Task: estimate the B3LYP result for scheelite-type BaWO4 (I41/a).
Answer: net magnetic moment μ 0.00 μB/atom

Task: estimate the r2SCAN result for Bi31RuO32Se16 (P4mm).
Answer: net magnetic moment μ 0.00 μB/atom

Task: estimate the r2SCAN result for Ti4C2O (C2/m).
Answer: net magnetic moment μ 0.00 μB/atom

Task: estimate the HSE06 result for La2Mn6Rh7TiO24 (P1).
Answer: net magnetic moment μ 0.03 μB/atom

Q: What does r2SCAN+rVV10 give for ScHf3Si4 (Pmm2)?
A: The net magnetic moment μ is 0.00 μB/atom.

Task: estimate the r2SCAN result for ZrSbH (P-6m2).
Answer: net magnetic moment μ 0.00 μB/atom

Task: estimate the r2SCAN result for Ni9InSb2 (Cmcm).
Answer: net magnetic moment μ 0.00 μB/atom

Q: What does r2SCAN give for KTmO2 (R-3m) (remark: 4f moments left out)?
A: The net magnetic moment μ is 0.00 μB/atom.

Q: What does r2SCAN+rVV10 give for Rb2TeCl4 (P4/mmm)?
A: The net magnetic moment μ is 0.00 μB/atom.

Task: estimate the optB86b-vdW result for AgBiI4 (Imma).
Answer: net magnetic moment μ 0.00 μB/atom

Q: What does r2SCAN give for calcium zirconium oxide (R-3)?
A: The net magnetic moment μ is 0.00 μB/atom.

Task: estimate the r2SCAN result for KCuO (I4/mmm).
Answer: net magnetic moment μ 0.00 μB/atom

Task: estimate the r2SCAN+rVV10 result for KBiO2 (C2/c).
Answer: net magnetic moment μ 0.00 μB/atom

Q: What does r2SCAN give for BaCdTl3 (I4mm)?
A: The net magnetic moment μ is 0.00 μB/atom.

Q: What does r2SCAN+rVV10 give for AgHgSbSe2 (P21/m)?
A: The net magnetic moment μ is 0.00 μB/atom.

Task: estimate the r2SCAN+rVV10 result for CsGaSe3 (P21/c).
Answer: net magnetic moment μ 0.00 μB/atom

Task: estimate the PBEsol result for NaCdBi (Pnma).
Answer: net magnetic moment μ 0.00 μB/atom

Q: What does r2SCAN+rVV10 give for LiRh2Sb (Fm-3m)?
A: The net magnetic moment μ is 0.00 μB/atom.

Task: estimate the r2SCAN result for pinchite (Hg5O4Cl2).
Answer: net magnetic moment μ 0.00 μB/atom

Q: What does r2SCAN give for Ca2ScPt7As3 (I-4m2)?
A: The net magnetic moment μ is 0.00 μB/atom.

Task: estimate the r2SCAN result for Ba3ZnON2 (P4/mmm).
Answer: net magnetic moment μ 0.00 μB/atom

Q: What does r2SCAN+rVV10 give for Pb5Bi2S8 (P-3m1)?
A: The net magnetic moment μ is 0.00 μB/atom.

Q: What does r2SCAN give for WAl5 (P6322)?
A: The net magnetic moment μ is 0.00 μB/atom.

Task: estimate the r2SCAN result for Zr15AlSi16 (C2).
Answer: net magnetic moment μ 0.00 μB/atom